Computed values

* TiVSe4 (space group P2/m): r2SCAN+rVV10 magnetization M 0.20 μB per atom
* trigonal CdNpO6Pd (space group No. 163): DFT-r2SCAN maximum integrated spin magnetization within an atomic sphere 1.04 μB
* tetragonal CaPd6Sc (space group No. 123): DFT-r2SCAN unscreened plasma energy of the conduction electrons 4.33 eV, lowest unscreened intraband plasma energy over electric-field directions 4.25 eV, lowest plasmon frequency 9.03 eV, αs (opaque sample) 46 %, visible light transmittance of a 10 nm film 18 %, hyperbolic window width 0.00 eV
* cubic Co3MnS4 (space group No. 215): DFT-r2SCAN electron DOS effective mass 1.2 m_e, Nc at 300 K 3.2e+19 cm⁻³, energy offset of the next same-spin conduction band 0.00 eV, energy distance to the bottom of the conduction band of opposite spin 1.78 eV, effective mass of a hole (m*h) 6.9 m_e, m*_DOS,h 8.5 m_e
* tetragonal AgPdSi2Sr (space group No. 119): DFT-r2SCAN orbital-resolved DOS at EF for Sr 4d (eV⁻¹ per Sr atom) 0.40, orbital-resolved DOS at EF for Pd 4d (eV⁻¹ per Pd atom) 0.32, orbital-resolved DOS at EF for Ag 4d (eV⁻¹ per Ag atom) 0.092, orbital-resolved DOS at EF for Si 3p (eV⁻¹ per Si atom) 0.45
* monoclinic AuBr5Fe (space group No. 15): r2SCAN+U+rVV10 ΔEf -0.35 eV/atom
* BaPaBr6 (space group C2/m): r2SCAN+rVV10 zz component of the Ba electric-field-gradient tensor in its principal axis system -6.45 ×10²¹ V/m², EFG asymmetry (Ba) 0.73, size of the Ba NMR quadrupolar coupling CQ 36.8 MHz, maximum barium nuclear quadrupole resonance (NQR) frequency 20.0 MHz
* tetragonal Au3Ba2Ge4Zn (space group No. 115): DFT-r2SCAN hyperbolic window width 0.00 eV, average interband contribution to Im(ε) in the 800–2500 nm range 26
* K3CuMg2F9 (space group C2/m): r2SCAN shifted to the HSE06 gap refractive index extrapolated to infinite wavelength 1.41, ion-clamped dielectric constant 1.99, real refractive index (589 nm) 1.42, birefringence in the long-wavelength limit 0.014, double refraction for 589 nm light 0.015, Abbe number Vd 120
* LaNpO2Te (space group Cmcm): DFT-r2SCAN Np local moment 3.31 μB
* rhombohedral FeO24P6Ta3 (space group No. 146): r2SCAN+U modulus of elasticity in shear 44.5 GPa, modulus of elasticity in tension 110 GPa, negative ratio of transverse to axial strain 0.23, D_calc 4.05 g/cc, bulk modulus B 65.1 GPa, Ranganathan–Ostoja-Starzewski anisotropy index 1.5
* Rb5Fe3O6 (space group I-42d): r2SCAN+U modulus of elasticity in shear 13.5 GPa, modulus of elasticity in tension 36.7 GPa, negative ratio of transverse to axial strain 0.36, D_calc 4.13 g/cc, bulk modulus B 41.6 GPa, Ranganathan–Ostoja-Starzewski anisotropy index 1.3